{"compound": "Si(111), with one H on each top Si atom", "system": "etch step (*Si)GeCl3 + HF(g) + H2O(g) → *SiH + GeCl3F(g) + H2O(g) (HF breaking the last Ge-Si back bond, with H2O as the proton's relay), 1.15 nm² cell", "method": "rev-vdW-DF2//r²SCAN+rVV10", "remark": "not checked against measurements", "ΔE_ads of the co-adsorbed reactant pair (negative if favorable) [eV]": -0.80, "energy of reaction for infinitely separated reactants and products [eV]": 0.43, "reaction energy from separated reactants to adsorbed products [eV]": -0.04, "combined desorption energy of the two volatile products [eV]": 0.47}
{"compound": "hydroxylated monoclinic HfO2(-111), with 2.3 terminal OH and 2.3 bridging OH per nm²", "system": "N atom (in C6H19N3OTa; bonded to 2 C and Ta, and to Hf of the surface) of the adsorbed product of the step O-Ta(NMe2)4* + H2O → O-Ta(NMe2)3(OH)* + HNMe2 (earlier: Ta(NMe2)5 binds at O-H and loses NMe2 as HNMe2), coverage 0.76 per nm²", "method": "PBEsol ΔSCF on r²SCAN+rVV10 geometries", "remark": "its lab check passed, but had no case like this; the product may have lower forms", "N 1s core-level binding energy (CLBE, from the surface's pre-adsorption vacuum level, aligned to one measured peak) [eV]": 403.38}